{"compound": "orthorhombic Ta3W2Co", "space_group": "Cmmm", "method": "PBEsol", "volume per atom [Å³ per atom]": 16}